First-principles data

Calculations on TiRh4Al5 in P4/mmm (-1.5% (001) biaxial strain) with DFT (PBEsol) yield a density of states within about 0.2 eV of the Fermi level of 0.329 states/eV per atom, an energy relative to the unstrained cell of 5.154 meV/atom and a mean in-plane stress, positive in tension of -3.898 GPa.
With r2SCAN meta-GGA, we obtain for Hf3In in P6_3/mmc a density of states within about 0.2 eV of the Fermi level of 0.716 states/eV per atom.
With mBEEF, we obtain for TaCr5 in Cmmm a density of states within about 0.2 eV of the Fermi level of 0.581 states/eV per atom.
Calculations on rhombohedral Bi in R-3m (+1.5% uniaxial strain along [11-20]) with HSE12s (remark: doubtful: the k-mesh, or the interpolation on it, may be too coarse) yield a density of states within about 0.2 eV of the Fermi level of 0.050 states/eV per atom.